DFT results

| Compound | Space group | System | Functional | Computed lowest direct band-gap energy E_dir [eV] | experimental value |
|---|---|---|---|---|---|
| NaLiSe2 | P63/mmc | - | r²SCAN | 0.869 | - |
| ε-indium sulfide | - | +3% (11-20) biaxial strain | HSE06@PBE | 1.274 | unstrained In2S3 (β, I41/amd): smallest direct gap = 2.03 eV (300 K, optical) |
| KH3F4 | R-3c | +1.5% axial strain in the [1-100] direction | HSE06@PBE | 9.572 | - |
| GeSi7 | P-43m | +1% axial strain in the [111] direction | HSE06@PBE | 0.938 | - |
| HgZnSeTe | P3m1 | - | PBE0 | 1.320 | - |
| ZnSnF6 (zinc hexafluorostannate) | Pm | - | PBE+D3(BJ) | 1.891 | - |
| SnZnSSe | - | isolated sheet, in-plane uniaxial ε = +1%, ⊥ shortest lattice translation | GGA-PBEsol | 0.705 | - |
| Zn2SSe | P63mc | +2% biaxial strain in the (0001) plane | HSE06@PBE | 2.321 | - |